Simulation summary

Task: estimate the r²SCAN result for the (001) FeTeO3F surface in P2_1/c (film 18.5 angstroms in thickness) (remark: not the ground state).
Answer: magnetic moment 0.83 μB per atom

Task: estimate the rev-vdW-DF2 result for OsBr4 in Cmmm.
Answer: largest spin moment on one atom 1.203 μB